Computed values

- tetragonal MgCu2SnTe4 in I-42m, Ga_Sn, 1 out of 4: r2SCAN+SOC substitution energy E_sub -0.45 eV
- (10-10) hexagonal Hf6CuTe2 surface in P-62m, film thickness 13.0 Å: vdW-DF3-opt1 (remark: doubtful: it includes the strain energy of another functional's geometry) surface energy σ 1.49 J m-2
- hexagonal Au6AgSn in P-6m2, neutral V_Au (site 2 of 2), 24 atoms per supercell: r2SCAN (remark: doubtful) electronic density of states near the Fermi level (within about 0.4 eV) 0.272 states/eV per atom
- Au2SnBi, film with its surfaces parallel to the (001) planes, thickness ≈ 8 Å, indexed as {10-10} in the underlying hexagonal cell, Sb substituted for the outermost Bi: HSE06 work function φ 4.96 eV